## Fd-3m MgCu2(100) on Fm-3m BaO(100)
r2SCAN+rVV10 with HSE06 band edges results
remark: this method failed a lab check: a barrier's change between two metals on one substrate
Schottky barrier Φ_n: 0.613 eV
Schottky barrier Φ_p: 2.61 eV

## I4/mmm Sm2O2Te(101) on P-3m1 La2O3(01-11)
r2SCAN+rVV10 results
work of separation: 1.29 J m⁻²
minimum interfacial distance: 2.33 Å
interface dipole barrier: 0.00719 eV